Simulation summary

| Compound | Symmetry | Case | Theory | Remark | Formation energy from the elements [eV per atom] |
|---|---|---|---|---|---|
| MgHg2Zn2Te5 | Imm2 | - | SCAN | doubtful: it includes the strain energy of another functional's geometry | -0.43 |
| Hf3CoBi | P21/m | - | LDA | doubtful: it includes the strain energy of another functional's geometry | -0.30 |
| Mg₂SnSe₄ | Fd-3m, cubic | - | TPSS | doubtful: it includes the strain energy of another functional's geometry | -0.91 |
| Lu₃C₂ | P-3m1, trigonal | - | GGA-PBEsol | - | -0.39 |
| TiNbN2 | R-3m | - | optPBE-vdW | - | -1.50 |
| Co2CuAl4 | R-3m | - | GGA-PBEsol | - | -0.42 |
| K₇NaO₄ | Imm2, orthorhombic | - | GGA-PBEsol | - | -1.04 |
| Ca₂Ni₃CuSnSi | P3m1, trigonal | - | MACE-MPA-0 (machine-learned potential) | - | -0.37 |
| SrPbCr₂O₈ | I-4m2, tetragonal | - | HSE | - | -1.82 |
| NiPtCu₆ | P4/mmm, tetragonal | - | MS-B86bl | doubtful: it includes the strain energy of another functional's geometry | -0.05 |
| V₃Ta₂Al | P4/mmm, tetragonal | - | r²SCAN | - | -0.09 |
| VBAsO | P4/nmm, tetragonal | - | r²SCAN | - | -0.58 |
| Ba₃V₂O₇ | I4/mmm, tetragonal | spins ferromagnetic | r²SCAN | - | -3.01 |
| BaCd3O4 | Cmmm | - | GGA-PBEsol | - | -1.36 |
| Al₂SnO₅ | Pnnm, orthorhombic | - | vdW-DF2 | doubtful: it includes the strain energy of another functional's geometry | -2.52 |
| Ag₃HfF₇ | Cm, monoclinic | - | SevenNet-l3i5 (machine-learned potential) | - | -2.33 |
| YCoGa5 | P4/mmm | - | r²SCAN | - | -0.46 |
| Mg₂V₃O₈ | C2/m, monoclinic | - | GGA-PBEsol | - | -2.57 |
| Ti₂Ru | P-3m1, trigonal | - | vdW-DF | doubtful: it includes the strain energy of another functional's geometry | -0.47 |
| Pt₂AgAuGa₄ | Pm, monoclinic | - | HSE | - | -0.48 |
| Ca2CdPBi | Cmc21 | - | SOGGA | doubtful: it includes the strain energy of another functional's geometry | -0.74 |
| Hg₃Bi₃Te₅Se | Cm, monoclinic | - | GGA-PBEsol | - | -0.16 |
| SrAl₂ZrO₆ | P4/mmm, tetragonal | - | TPSS | doubtful: it includes the strain energy of another functional's geometry | -3.07 |
| Hf₃AlAs | Cmcm, orthorhombic | - | GGA-PBEsol | - | -0.44 |